Calculated properties

* product complex of the gas-phase silylation Ni(CH2CHCH2)Cp + Si2Cl6 → Ni(SiCl3)Cp + SiCl3CH2CHCH2, S = 0: ωB97X-D3(BJ) Si-C distance (bond that the reaction forms) 1.85 Å, Si-C Mayer bond order (bond that the reaction forms) 1.11
* MgZn3Se4 (space group P-43m), Fe on Zn's site, an ordered alloy: DD-RSH-CAM (remark: this method missed its lab check) highest stable charge 1 e, lowest stable charge 0.00 e
* single Ru atom adsorbed on a pseudomorphic Co single layer on Ru(0001): transition-state theory on r2SCAN+rVV10 with PBEsol's prefactor (remark: not checked against measurements; a lower site may have been missed; the adatom is metastable, as it's lower once it enters or rearranges the surface; it's partly embedded in the top layer; the program warned about an electronic state; functionals disagree on its spin; the added element's arrangement is assumed) rate per path of hopping in the easiest direction (25 °C) 240000 s⁻¹, rate per path of hopping in the easiest direction (100 °C) 7.3e+06 s⁻¹, rate per path of hopping in the easiest direction (250 °C) 3.6e+08 s⁻¹, rate per path of hopping in the easiest direction (400 °C) 3.1e+09 s⁻¹
* C (space group Fd-3m), Be on C's site next to a vacancy of C, charge -1, spin 1/2, about Cs symmetry, nucleus: C with 3 C at 1.51 to 1.53 Å and 1 Be at 1.74 Å, 4.02 Å from the atom with the most spin: PBEsol on HSE06 geometries isotropic ¹³C hyperfine coupling a 43.8 MHz, axial ¹³C hyperfine coupling b (A∥ = a + 2b) 10.1 MHz, net spin on the atom (in its Voronoi cell) 0.085 electrons
* splitting of surface-bound HCO into adsorbed CH and one oxygen adatom on the silicon-terminated (110) face of Mo3Si precovered with 11.1 carbon atoms per square nanometer, simulation cell of 1.35 nm² in the surface plane: optB88-vdW//rev-vdW-DF2 (remark: the same calculation in rev-vdW-DF2 missed its lab check on clean surfaces' barriers; the surface itself rearranges; the layer rearranges into a lower form than its reference; the layer has a lower arrangement that the search missed; counts from the reactant's rearranged layer; may include a further rebuilding of the surface) activation barrier from the adsorbed reactant 0.92 eV
* gaseous RuCl3(NH2), name: amidotrichlororuthenium: binary-encounter-Bethe (BEB) theory on G0W0 levels//ωB97X-D3(BJ) (remark: not checked against measurements) total electron-impact ionization cross section at 70 eV 19.0 Å², total electron-impact ionization cross section at 100 eV 18.3 Å², total electron-impact ionization cross section at 200 eV 14.4 Å², total electron-impact ionization cross section at 500 eV 8.43 Å², total electron-impact ionization cross section at 1000 eV 5.09 Å²
* hydroxylated monoclinic HfO2(-111), with 2.3 terminal OH and 2.3 bridging OH per nm², band of the Ru-C stretch of CH bonded to two C and Ru (2 modes per cell) at the reacting site after the step O-H* + Ru(EtCp)(dmpd) → O-Ru(EtCp)* + Hdmpd (dmpd = 2,4-dimethylpentadienyl), 1.3 nm² cell: rev-vdW-DF2 (remark: such values missed their lab check in r2SCAN+rVV10; the product may have lower forms) harmonic wavenumber (intensity-weighted mean) 421 cm-1
* Si3N4(0001) (β phase, OH: 6.0 nm⁻², NH: 6.0 nm⁻²), surface O atom (bonded to H and Si, and to Mg of the adsorbate; donating an H bond to N; level with the adsorbate-free surface's top heavy atom) beside intact adsorbed MgCp2, adsorbate coverage of 0.67 per nm²: PBEsol ΔSCF on r2SCAN+rVV10 geometries (remark: its lab check passed, but had no case like this; the surface is metastable, as it has a lower form) core-level O 1s binding energy (from the vacuum level of the adsorbate-free surface, calibrated to one measured line) 537.96 eV
* the reaction MoO2(acac)2* → MoO2(acac)* + acac* on Mo(110) precovered with 4.6 NH per nm², 1.75 nm² cell, acac: acetylacetonate: harmonic transition-state theory on rev-vdW-DF2 (remark: this method missed its lab check on clean surfaces' barriers; only an estimate, as no saddle converged; may be too fast, as any rise to the separated fragments isn't counted) log10 of the forward rate constant in s⁻¹ (200 °C) -3.6, log10 of the forward rate constant in s⁻¹ (300 °C) -0.5, log10 of the forward rate constant in s⁻¹ (400 °C) 1.7, log10 of the reaction probability per collision from the gas (300 °C, if the layer doesn't block it) 0.0
* elementary step CH3OH* → CH3O* + H* on EtCp-covered Ir(211) (1.6 EtCp nm⁻²), simulation cell of 1.82 nm² in the surface plane: RPBE//rev-vdW-DF2 activation barrier from the adsorbed reactant 0.44 eV, reverse activation barrier from the separately adsorbed products 1.16 eV
* GaF3(01-12) with an extra GaF3 formula unit, added Ga atom (originally bonded to 6 F) carrying 3 I (the surface has 3 F fewer), lateral cell area of 2.01 nm²: r2SCAN+rVV10 (remark: a state may be metastable) Bader charge of the Ga atom 1.26 e, total Bader charge of the ligands -0.79 e, outward displacement of the Ga atom 1.01 Å, length of the Ga atom's shortest bond to the surface 1.92 Å, number of the Ga atom's remaining bonds to the surface 1
* indium zinc oxide (amorphous, 1 In per 3 Zn), O atom (bonded to 2 In and 2 Zn at 2.03 to 2.28 Å), pristine, quenched model 6: r2SCAN (remark: such values missed their lab check; a learned potential made the glass) quadrupole coupling C_Q of ¹⁷O 2.33 MHz, field-gradient asymmetry η 0.45
* gaseous HCOOMe, name: methyl formate: binary-encounter-Bethe (BEB) theory on G0W0 levels//ωB97X-D3(BJ) (remark: this method missed its lab check) peak total electron-impact ionization cross section 8.03 Å²
* TiO2 (anatase, 16 f.u.) with V on 1 of the Ti sites and N on 1 of the O sites, unstressed, most stable arrangement identified, Pm space group: r2SCAN+rVV10 (remark: not checked against measurements) mean bond length of Ti 1.945 Å, shortest bond of Ti 1.823 Å, effective coordination number of Ti 5.9, largest displacement of Ti from its ideal site 0.14 Å, mean bond length of V 1.828 Å, shortest bond of V 1.642 Å
* amorphous-phase WO3, one Ar atom, diffusion bottleneck in a single cell, its center 2.71 Å from the closest atom of the guest-free glass, closest contact d(Ar–O) = 2.97 Å: r2SCAN+rVV10 (remark: not checked against measurements; a learned potential made the glass; its cells are open ones, with large voids; a lower path may be missing; the top is approximate, as no saddle converged) barrier to permeation (highest point of the easiest path through the glass, relative to the free gas) -0.12 eV, barrier to diffusion (highest point of the easiest path through the glass, relative to the lowest site) 0.16 eV, zero-point correction to the barrier to permeation 0.01 eV
* gallium zinc oxide (amorphous, 1 Ga per 2 Zn), Ga atom (bonded to 5 O at 1.83 to 2.24 Å), pristine, quenched model 4: r2SCAN (remark: such values missed their lab check; a learned potential made the glass) quadrupole coupling C_Q of ⁷¹Ga 22.0 MHz, field-gradient asymmetry η 0.57
* bare RuAl(110), ordered monolayer of the phosphonic acid C11H23O3P (R-PO(OH)2 → RPO3H* + ½ H2, R = undec-10-enyl), 3.99 molecules per nm², 1 per cell: BEEF-vdW on rev-vdW-DF2 geometries (remark: this kind of calculation missed its lab check; r2SCAN+rVV10's magnetism here may be an artefact; such changes were mostly too negative) change in work function on coating -0.72 eV
* reaction 1/2 [RhCl(CO)2]2(g) + 1/4 Si2H6(g) → Rh(s) + 1/2 SiCl2(g) + 2 CO(g) + 3/4 H2(g): optB88-vdW//rev-vdW-DF2 (remark: this method missed its lab check, putting depositions too far uphill) reaction free energy with each gas at 1 bar (200 °C) -0.26 eV, reaction free energy with each gas at 1 bar (300 °C) -0.60 eV
* amorphous InGaZnO4, In atom (neighbours O at 2.08, 2.10, 2.12, 2.18 and 2.23 Å; nearest metal Ga at 2.98 Å; 2.53 Å from the defect) at an O vacancy (charge +2; the missing O was bonded to 1 In, 1 Ga and 2 Zn; nearest metals Zn at 1.9 Å, Ga at 2.0 Å, Zn at 2.4 Å, In at 2.5 Å and Ga at 3.2 Å): HSE06 on r2SCAN geometries (remark: such values missed their lab check, which had only other elements; a learned potential made the glass) quadrupole coupling C_Q of ¹¹⁵In 232 MHz, field-gradient asymmetry η 0.63
* RhSi (rhodium silicide) (space group Pnma), Ru diffusion via vacancies, Rh sublattice, paired with V_Rh, lattice parameters b < a < c: optB86b-vdW on r2SCAN geometries (remark: the same calculation in r2SCAN missed its lab check) activation energy of diffusion at a fixed vacancy concentration 2.68 eV
* amorphous Al2O3 on amorphous InGaZn4O7, Al atom (bonded to 5 O at 1.75 to 2.08 Å; bonded to the added O; 2.1 Å into the amorphous Al2O3 from the interface) at interstitial O (charge -2; 0.3 Å into the amorphous Al2O3 from the interface) in a stack: r2SCAN ΔSCF on HSE06 geometries (remark: atoms' shifts narrowly missed their lab check; one small model of the interface; includes a wider rearrangement of the stack; atoms move off their sites; the frozen core made Al's shifts 12% off in test molecules) core-level Al 2p binding-energy shift (relative to the same atom without the defect) -1.41 eV
* the reaction CCHCC* → CHCC* + C* on Al/Cu-terminated θ-CuAl2(101): optB88-vdW//rev-vdW-DF2 (remark: not checked against measurements; the surface itself rearranges) reaction energy (each species adsorbed separately) -0.10 eV
* non-crystalline In–Ga–Zn oxide with [In]:[Ga]:[Zn] = 4:1:1, O atom (bonded to 2 In and 1 Zn at 1.98 to 2.11 Å), pristine, quenched model 7: HSE06 on r2SCAN geometries (remark: such values missed their lab check; a learned potential made the glass) quadrupole coupling C_Q of ¹⁷O 5.63 MHz
* reaction Ti(N(CH3)2)3(Cp)* → Ti(N(CH3)2)2(Cp)* + N(CH3)2* on Si-terminated C54-TiSi2(111) precovered with 3.3 N(CH3)2 per nm², simulation cell of 1.82 nm² in the surface plane: harmonic transition-state theory on RPBE//rev-vdW-DF2 (remark: may be too fast, as any rise to the separated fragments isn't counted) log10 of the reaction probability per collision from the gas (300 °C, if the layer doesn't block it) -33.9